Calculated properties

crystal & space group & case & experiment & functional & remark & result \\
\hline
MoTa$_{7}$ & P$\bar{1}$, triclinic & vanadium replacing Ta (next to 4 Mo and 4 Ta), 1/28 substitution & - & DFT-HSE06 & - & electronic density of states near the Fermi level (within about 0.4 eV) 0.975 states/eV per atom \\
Pt$_{3}$Sc$_{2}$Ca (101) surface & P4/mmm, tetragonal & t$_{film}$ = 12.4 Å & - & DFT (LDA) & doubtful: it includes the strain energy of another functional's geometry & surface formation energy 1.87 J m⁻² \\
Ag$_{3}$MnS$_{4}$ & I$\bar{4}$2m, tetragonal & - & - & DFT-PBEsol & - & c$_{13}$ 66.13 GPa; c$_{33}$ 75.42 GPa; c$_{44}$ 12.66 GPa; largest on-site spin moment 1.891 μB; ν (Hill average) 0.428; longitudinal sound velocity v$_{l}$ (polycrystalline) 4.120 km s⁻¹ \\
Al3BP3As & Pmm2 & (100) surface, 9.2 Å film & - & DFT-HSE06 & - & surface formation energy 0.84 J m⁻² \\
Li2MnSnSe4 & I-4 & neutral Se vacancy, 32-atom cell & undoped Li2MnSnSe4 (orthorhombic): band gap = 2.03 eV & DD-r2SCANH & - & calculated widest gap in the density of states around E$_{F}$ 2.493 eV; calculated energy gap between occupied and unoccupied states 2.493 eV; net μ$_{spin}$ per cell 0.000 μB; largest on-site spin moment 4.538 μB \\
Co$_{2}$RhLa$_{6}$ & P$\bar{3}$1m, trigonal & - & - & PET-OMat-S (machine-learned potential) & - & mean atomic volume 32.1 A^3/atom \\
AlPtCoTi & R3m, rhombohedral & Au replacing Pt, 1/8 substitution & - & PBEsol+DMFT & - & largest screened d-shell local moment in the paramagnetic phase 1.086 μB; largest equal-time local magnetic moment of any d shell 1.598 μB \\
Zn$_{5}$Mg$_{2}$O$_{7}$ & C2/m, monoclinic & Cd replacing Zn (site 1 of 3), 1/15 substitution & - & mBEEF & doubtful: it includes the strain energy of another functional's geometry & substitution energy 1.18 eV \\
CsRb3Au4O4 & Imm2 & - & - & DFT-HSE06 & - & D$_{calc}$ 6.737 g/cm^3; nearest-neighbor distance averaged over all atoms 2.325 Å; lattice constant a 5.990 Å; b lattice parameter 10.18 Å; unit-cell parameter c 10.04 Å; mean separation ⟨d⟩ between rubidium and its 4 closest neighbors 2.957 Å \\
Fe2Co3Ge & P-3m1 & - & - & mBEEF & - & electronic density of states near the Fermi level (within about 0.4 eV) 0.360 states/eV per atom; electron spin polarization in an energy window around E$_{F}$ -17.55 %; largest on-site spin moment 3.076 μB \\
CaZnTeO5 & C2/c & Cd substituting for Zn, 1 in 4 & - & DFT-r2SCAN & - & b lattice parameter 9.311 Å; unit-cell parameter c 7.511 Å; average distance from the dopant site to its 4 nearest neighbors 2.095 Å; change in cell volume per atom 3.200 % \\
AlIr$_{2}$TiY & I$\bar{4}$m2, tetragonal & neutral vacant Y site, supercell size: 25 atoms & - & DFT-r2SCAN & - & electronic density of states near the Fermi level (within about 0.4 eV) 0.634 states/eV per atom \\
Ga$_{2}$PtZr & Pnma, orthorhombic & - & - & DFT-r2SCAN & - & formation energy -0.84 eV per atom \\
β-trisilicon tetranitride & P6$_{3}$/m, hexagonal & Cr replacing Si, 1/12 substitution & undoped Si3N4 (amorphous): band gap = 5.0 eV (stoichiometric) & DD-r2SCANH & doubtful & calculated widest gap in the density of states around E$_{F}$ 3.527 eV \\
Zn$_{6}$AgPt$_{5}$ & Cmmm, orthorhombic & neutral vacant Pt site (site 2 of 3), supercell size: 36 atoms & - & DFT-r2SCAN & - & average outward displacement of the defect's nearest neighbors -0.056 Å; largest host-atom relaxation distance 0.082 Å \\
Co$_{3}$VZr$_{2}$ & P6$_{3}$/mmc, hexagonal & - & - & SevenNet-l3i5 (machine-learned potential) & - & softest optical mode frequency at q = 0 (negative if unstable) 69.30 cm-1 \\
ordered W$_{0.5}$Mo$_{0.5}$S$_{2}$ & - & two-dimensional crystal & - & r2SCAN+rVV10 & - & electron affinity χ 4.23 eV \\
Ca3InO & Pm-3m & neutral In vacancy, 35-atom cell & - & r2SCAN+D4 & - & electronic density of states near the Fermi level (within about 0.4 eV) 0.426 states/eV per atom \\
niobium(III) nitride (NbN) & I4$_{1}$md, tetragonal & (110)-oriented surface, t$_{film}$ = 4.1 Å & - & DFT-PBEsol & - & surface formation energy 2.96 J m⁻² \\
Ir$_{2}$Zr$_{2}$La & I4/mmm, tetragonal & - & - & DFT-PBEsol & - & B$_{0}$ 136 GPa \\
AlInCu$_{2}$SSe$_{3}$ & P1, triclinic & neutral Cu-on-Al antisite, supercell size: 40 atoms & - & DFT-r2SCAN & doubtful: the moment doesn't fit the electron count, so bands are partly filled on this k-mesh & net μ$_{spin}$ per cell 1.109 μB; largest on-site spin moment 0.155 μB \\
ordered Ge$_{0.125}$Si$_{0.875}$ & C2/m, monoclinic & P replacing Ge, 1/6 substitution & - & DFT-HSE06 & doubtful: the cells may differ in a second way, such as a distortion that only some of them made, so their differences needn't come from the stated change & calculated widest gap in the density of states around E$_{F}$ 0.901 eV \\
In$_{2}$Ru$_{2}$LaB & P4/mmm, tetragonal & Ga replacing B, 1/4 substitution & - & DFT-r2SCAN & - & lattice constant a 4.397 Å; unit-cell parameter c 6.041 Å; average distance from the dopant site to its 4 nearest neighbors 2.417 Å; change in cell volume per atom 3.944 % \\
Mg4Pt2InAl & P-6m2 & - & - & DFT-r2SCAN & - & electronic density of states near the Fermi level (within about 0.4 eV) 0.283 states/eV per atom \\